Calculated properties

Calculations on a niobium substitutional on bismuth in trirutile-type MgBi2O6 (1 of 8 replaced) with r2SCAN meta-GGA yield a lattice parameter a of 4.833 angstrom, a unit-cell parameter c of 9.681 angstrom, a mean dopant–neighbour distance over the 6 closest atoms of 2.003 angstrom and an atomic volume change ΔΩ/Ω0 of -1.203 %.
Calculations on Ta substituting for Ti (14-fold site) in Ti2Ni2Cu2InAl [P-4m2] (1 in 8) with r2SCAN meta-GGA yield a lattice parameter a of 4.246 angstrom, a unit-cell parameter c of 6.067 angstrom, a mean dopant–neighbour distance over the 14 closest atoms of 2.823 angstrom and an atomic volume change ΔΩ/Ω0 of 0.309 %.
With r2SCAN meta-GGA, we obtain for an yttrium substitutional on niobium in alpha-NbPd3 (1 of 9 replaced) a lattice parameter a of 3.924 angstrom, a unit-cell parameter c of 8.045 angstrom, a mean dopant–neighbour distance over the 12 closest atoms of 2.872 angstrom and an atomic volume change ΔΩ/Ω0 of 1.415 %.
Calculations on a magnesium substitutional on titanium in L12 TiCo3 [Pm-3m, cubic] (1 of 8 replaced) with DFT (PBEsol) (remark: doubtful: the cells may be in different spin or electronic states, so their differences needn't come from the stated change) yield a lattice parameter a of 3.558 angstrom and an atomic volume change ΔΩ/Ω0 of 2.557 %.
With r2SCAN meta-GGA, we obtain for Sb substituting for Ge (9-fold site) in WCoGe [P31m] (1 in 9) a lattice parameter a of 6.029 angstrom, a unit-cell parameter c of 3.888 angstrom, a mean dopant–neighbour distance over the 9 closest atoms of 2.581 angstrom and an atomic volume change ΔΩ/Ω0 of 1.935 %.
Calculations on tetragonal RuPtNi3Al5 intermetallic [P4mm, tetragonal] with r2SCAN meta-GGA yield a lattice parameter a of 2.963 angstrom and a unit-cell parameter c of 14.36 angstrom.
Calculations on a tin substitutional on gallium in trigonal ordered Al0.5Ga0.5N [P3m1, trigonal] (1 of 9 replaced) with r2SCAN meta-GGA yield a lattice parameter a of 3.167 angstrom, a unit-cell parameter c of 5.161 angstrom, a mean dopant–neighbour distance over the 4 closest atoms of 2.115 angstrom and an atomic volume change ΔΩ/Ω0 of 2.721 %.
With r2SCAN meta-GGA, we obtain for Sn substituting for Nb in ilmenite-type LiNbO3 [R-3] (1 in 8) a lattice parameter a of 5.226 angstrom, a unit-cell parameter c of 14.21 angstrom, a mean dopant–neighbour distance over the 6 closest atoms of 2.071 angstrom and an atomic volume change ΔΩ/Ω0 of 0.561 %.
With r2SCAN+D3(BJ), we obtain for an indium substitutional on tantalum in rhombohedral tantalum sulfide (TaS2) [R-3m, rhombohedral] (In doping level: 14.3%) a lattice parameter a of 3.444 angstrom, a unit-cell parameter c of 18.10 angstrom, a mean dopant–neighbour distance over the 6 closest atoms of 2.574 angstrom and an atomic volume change ΔΩ/Ω0 of 4.645 %.
With r2SCAN meta-GGA, we obtain for K2LiAlP2 [Ibam] a lattice parameter a of 6.145 angstrom, a lattice parameter b of 14.74 angstrom and a unit-cell parameter c of 6.093 angstrom.
With r2SCAN meta-GGA, we obtain for a selenium substitutional on tellurium (site 3 of 7) in orthorhombic cadmium mercury zinc telluride (CdHg4Zn2Te7) [Imm2, orthorhombic] (1 of 14 replaced) a lattice parameter a of 4.518 angstrom, a lattice parameter b of 4.521 angstrom, a unit-cell parameter c of 45.12 angstrom, a mean dopant–neighbour distance over the 4 closest atoms of 2.692 angstrom and an atomic volume change ΔΩ/Ω0 of -1.359 %.
With r2SCAN meta-GGA, we obtain for Ni substituting for As in Cu3AsS4 [I-42m] (1 in 5) a lattice parameter a of 5.237 angstrom, a unit-cell parameter c of 10.44 angstrom, a mean dopant–neighbour distance over the 4 closest atoms of 2.167 angstrom and an atomic volume change ΔΩ/Ω0 of -1.258 %.
With DFT (PBEsol), we obtain for Ga2AlP2As [Pmm2] a lattice parameter a of 3.905 angstrom, a lattice parameter b of 3.906 angstrom and a unit-cell parameter c of 16.55 angstrom.
With r2SCAN meta-GGA, we obtain for Ge substituting for As (site 1 of 2) in Al3PAs2 [P63mc] (1 in 16) a lattice parameter a of 3.954 angstrom, a unit-cell parameter c of 19.61 angstrom, a mean dopant–neighbour distance over the 4 closest atoms of 2.462 angstrom and an atomic volume change ΔΩ/Ω0 of 0.186 %.
With DFT (PBEsol), we obtain for an iron substitutional on iridium (next to 3 Ce and 6 Sn) in hexagonal CeIrSn intermetallic [P-62m, hexagonal] (1 of 9 replaced) a lattice parameter a of 7.370 angstrom, a unit-cell parameter c of 4.013 angstrom, a mean dopant–neighbour distance over the 9 closest atoms of 2.797 angstrom and an atomic volume change ΔΩ/Ω0 of -0.997 %.
Calculations on tetragonal scandium titanium niobium germanide (Sc2TiNbGe2) [P-4m2, tetragonal] with r2SCAN meta-GGA yield a lattice parameter a of 3.910 angstrom, a unit-cell parameter c of 7.358 angstrom, a mass per unit volume of 5.548 g cm⁻³, an average nearest-neighbor distance ⟨dNN⟩ of 2.783 angstrom and an average nearest-neighbor distance around Ti (CN = 8) of 2.763 angstrom.